First-principles data

When Sr3SnBr8 (C222, #21) is calculated with r2SCAN+rVV10, the hole mass parallel to the c-axis is 1.2 m₀ and the effective hole mass parallel to a is 2.0 m₀.